When F-43m GaAs(100) on I-42d ZnSnAs2(100), fit 3 is calculated with hybrid DFT (HSE06) (remark: not checked against measurements), the valence band discontinuity ΔEv (positive if higher in the film) is -0.15 eV and the conduction band discontinuity ΔEc (positive if higher in the film) is 0.53 eV. We ran r²SCAN with spin–orbit coupling on BaCrAs2O8 (#12) and found that its Cr orbital moment for magnetization along [1 −0.06 0.92] is -0.043 μ_B and its Cr orbital moment for magnetization along [−0.85 −0.07 1] is -0.030 μ_B.